NH<sub>2</sub>/H-terminated AlN(10-10) (one NH<sub>2</sub> on each surface Al, one H on each surface N), band of the antisymmetric Al-N stretch of NH bonded to three Al (one mode per cell) at the reacting site after the step N-H* + HfCl4 → N-HfCl3* + HCl, simulation cell of 0.9 nm²; r²SCAN+rVV10 (remark: noisy force constants; the product may have lower forms); k<sub>∥</sub> (Cartesian, interatomic, along the bond) 9.8 eV/Å²
amorphous InGaZnO4 with 6.9 OH per nm², band of the O-H stretch of OH bonded to two Zn (one mode per cell) at the reacting site after the step O-H* + O-AlMe2* → (O)2AlMe* + CH4 (earlier: AlMe3 monomer binds at O-H and loses Me as CH4), 1.2 nm² cell; r²SCAN+rVV10 (remark: one small patch, and a learned potential made the glass; noisy force constants; the product may have lower forms); k<sub>∥</sub> (Cartesian, interatomic, along the bond) 48.0 eV/Å²